Computed values

Ga4Al2P3Sb3 (space group Pm); HSE06; theoretical widest gap near the Fermi level: 0.448 eV; theoretical gap between filled and empty levels: 0.448 eV
VW4CN4 (space group P3m1), neutral W_{V}, 40-atom cell; SG4 (remark: doubtful: the cells may differ in a second way, such as a distortion that only some of them made, so their differences needn't come from the stated change); density of states within about 0.4 eV of the Fermi level: 0.400 states/eV per atom